First-principles data

Compound; Symmetry; Method; Transverse elastic wave velocity in the polycrystal [km/s]; Elastic-constant Debye temperature T_D [K]
LuSc5Ru4Al2; I4/mmm, no. 139; PET-OMAD-S (machine-learned potential); 2.951; 378.7